[the study of a defect (r²SCAN, against HSE06's band edges)] Sm3Cu3Sb4 in No. 220, interstitial copper (Cu_i): formation energy of the defect with the Fermi level at mid-gap, under growth conditions that favour it = 1.27 eV, interstitial formation energy at mid-gap (elemental reference) = 1.27 eV
[r2SCAN] La12Ni6Al in Im-3: surface energy of the most stable facet and termination = 0.70 J m⁻², work function of the most stable termination of the lowest-energy surface = 2.81 eV